{"formula": "In4Ga2P3Sb2As", "sg": "Cm", "xc": "GGA-PBEsol", "ΔHf [eV/atom]": -0.15}
{"formula": "NaLiTa2O6", "sg": "R32", "xc": "vdW-DF-cx", "remark": "doubtful: it includes the strain energy of another functional's geometry", "ΔHf [eV/atom]": -2.79}
{"formula": "NbSSe", "sg": "R3m", "xc": "PBE+D3(BJ)", "ΔHf [eV/atom]": -1.01}
{"formula": "niobium molybdenum vanadium selenide NbMoV₂Se₈", "sg": "Pmmm", "xc": "GGA-PBE", "ΔHf [eV/atom]": -0.48}
{"formula": "B4N3P", "sg": "Pmm2", "xc": "PET-OMAD-S (machine-learned potential)", "ΔHf [eV/atom]": -0.76}
{"formula": "ordered ZnGa₁.₇₅Al₀.₂₅", "sg": "Amm2", "xc": "rSCAN", "remark": "doubtful: it includes the strain energy of another functional's geometry", "ΔHf [eV/atom]": 0.03}
{"formula": "CuLiClBr", "sg": "P3m1", "xc": "GGA-PBEsol", "ΔHf [eV/atom]": -1.03}
{"formula": "half-Heusler BiNiTm", "xc": "GGA-PBEsol", "ΔHf [eV/atom]": -0.56}